DFT results

With r²SCAN+rVV10, we obtain for trigonal Cl6NaTiTl (space group P312, No. 149) a V/N of 28.1 A^3/atom.
With r²SCAN+rVV10, we obtain for monoclinic Ag2Te3Ti (space group P2_1/m, No. 11) a V/N of 27.0 A^3/atom.
With r2SCAN meta-GGA, we obtain for Fr3Pb4F12 (space group Im-3m) a V/N of 22.8 A^3/atom.
With r²SCAN+U, we obtain for monoclinic CaMoO6Sb (space group C2/c, No. 15) a V/N of 13.3 A^3/atom.